Calculated properties

- tetragonal aluminum orthotantalate (#115), fixed ScTaO₄ cell: DFT (PBEsol) computed bandgap energy 2.57 eV